Calculated properties

Compound	Theory	Remark	Result
amorphous Ti38Zr30Nb19Si13 oxide	r²SCAN+rVV10	a learned potential made the glass	mean Born charge of Nb 5.93 e; mean Born charge of O -2.43 e; mean Born charge of Si 3.85 e; mean Born charge of Ti 4.88 e; mean Born charge of Zr 5.38 e
non-crystalline 73.4TiO2–26.6Ta2O5 (mol%)	r²SCAN+rVV10	a learned potential made the glass	harmonic vibrational heat capacity per unit mass at 500 K 0.505 J/(g K); harmonic vibrational heat capacity per unit mass at 600 K 0.525 J/(g K)
non-crystalline In10S71Se19	r²SCAN+rVV10	a learned potential made the glass	mean Born charge of In 2.65 e; mean Born charge of S -0.32 e; mean Born charge of Se -0.17 e
non-crystalline Zr0.57Mg0.29La0.14O0.656N0.656	r²SCAN+rVV10	a learned potential made the glass; this method failed its lab check; its conductivities tend to be low	AF thermal conductivity at 100 K 0.445 W/mK; AF thermal conductivity at 150 K 0.625 W/mK; AF thermal conductivity at 200 K 0.752 W/mK; AF thermal conductivity at 250 K 0.839 W/mK; AF thermal conductivity at 400 K 0.973 W/mK; AF thermal conductivity at 500 K 1.01 W/mK